First-principles data

[r2SCAN] 3C-SiC [F-43m], N on C's site next to a vacancy of Si, 3C polytype, charge -1, C3v symmetry: ⟨d(N–Si)⟩ over 3 Si neighbors of the defect N = 1.771 Å, net spin magnetic moment = 2 μ_B